Mn2IrRh2PtGa2 (space group P-4m2); DFT-r2SCAN; density of states within about 0.4 eV of the Fermi level 0.221 states/eV per atom; spin polarisation near the Fermi level 46.88 %; largest spin moment on one atom 3.858 μB
trigonal Co10IrNi3 (space group P3m1, trigonal), manganese incorporated on the nickel sublattice (site 2 of 3), 11.1% Mn-doped; DFT-r2SCAN; density of states within about 0.4 eV of the Fermi level 0.818 states/eV per atom; spin polarisation near the Fermi level -58.34 %; net spin moment of the cell 64.11 μB; largest spin moment on one atom 3.534 μB
Nb3S (space group C2), Se substituting for S, 1 in 8; DFT-HSE06; density of states within about 0.4 eV of the Fermi level 0.431 states/eV per atom
trigonal BiPd2Te3 (space group P-3m1, trigonal); SOGGA; density of states within about 0.4 eV of the Fermi level 0.470 states/eV per atom